{"formula": "clean (110) face of SnO2 in the rutile structure", "case": "surface Sn atom (bonded to 5 O, and to O of the adsorbate; 1.5 Å below the adsorbate-free surface's top heavy atom; one of 2 alike) beside reacted acetic acid (split into C2H3O2 (on Sn) and H (on O)), surface coverage 0.78 nm⁻²", "xc": "r2SCAN ΔSCF on r2SCAN+rVV10 geometries", "remark": "its lab check passed, but had no case like this; its calibration, in a metal, may not carry over; other products may be lower", "core-level Sn 3d5/2 binding energy (from the vacuum level of the adsorbate-free surface, calibrated to one measured line) [eV]": 493.30}